[DFT-HSE06] GaAl3N4 [Pm]: volume = 10.6 Å³ per atom
[DFT-r2SCAN] DyHfN2I [P3m1]: electronic permittivity by r2SCAN = 6.31